Computed values

At the HSE06 level, Ca,Ta-codoped polar orthorhombic ZrO2 (Pca2₁) with 3.12% Ca and 6.25% Ta on the cation sites (cell and ions relaxed to zero stress, single Zr29Ta2CaO64 SQS cell) (remark: not checked against measurements) shows a Hill average of the bulk modulus, KH of 201 GPa and a G_VRH of 106 GPa.
According to HSE06, polar orthorhombic (Pca21) Hf0.5Zr0.5O2 with Sn on 6.25% of the cation sites (cell and ions relaxed to zero stress, single Hf15Zr15Sn2O64 SQS cell) (remark: not checked against measurements) has a Hill average of the bulk modulus, KH of 184 GPa and a G_VRH of 107 GPa.